DFT results

S1 Te4 Zn5 in Imm2, No. 44, tellurium-on-zinc antisite defect, at (0, 0, 0), Wyckoff 2a | r2SCAN+rVV10 with HSE06 band edges | transition level ε(1+/0) measured from the VBM: 0.17 eV | transition level ε(1+/0) measured down from the CBM: 1.80 eV | transition level ε(0/1-) measured from the VBM: 1.28 eV | transition level ε(0/1-) measured down from the CBM: 0.69 eV | transition level ε(1-/2-) measured from the VBM: 1.38 eV | transition level ε(1-/2-) measured down from the CBM: 0.59 eV
Ni4Sn3Sb in Pmm2, (011) surface, ending in Sn over 2 Ni, Sn and Sb | DFT (r2SCAN) | E_vac − E_F: 4.5 eV